First-principles data

Pm-3m FeNi3(100) on Fd-3m Si(100); r2SCAN+rVV10 (remark: this method failed a lab check: work of separation); work of separation: 3.40 J/m2